Simulation summary

Calculations on FeF2 (space group P4_2/mnm, tetragonal) with DFT-PBEsol yield an incompressibility of 110 GPa. Experimentally, FeF2 (P42/mnm) has a bulk modulus of 100 GPa (rutile, single crystal, 298 K, isothermal, K' fixed at 4.65, X-ray diffraction compression).